Mn diffusion along the coincidence interface of Cu(111) with β-Si3N4(0001), matched at 9:1 surface cells, rotated by 0°, Si3N4 strained by -0.3% and -0.3% by PBEsol (remark: the same calculation in r2SCAN missed its lab check; an idealized interface) => activation energy in the easiest direction minus the bulk value -0.06 eV
ordered Hf0.5Zr0.5O2 in Pc, N_O–Sc_Hf center, polar orthorhombic phase, Hf and Zr in alternate (001) planes, charge +3, spin 1/2, on the O site with 2 Hf and 1 Zr at a mean 2.11 Å, about C1 symmetry, nucleus: Sc with 6 O at 1.96 to 2.25 Å and 1 N at 2.29 Å, part of the defect, 2.29 Å from the atom with the most spin by PBEsol on HSE06 geometries (remark: transition-metal guests' couplings missed their lab check) => a_iso(⁴⁵Sc) -10.9 MHz, anisotropic hyperfine constant b of ⁴⁵Sc (A∥ = a + 2b) 3.35 MHz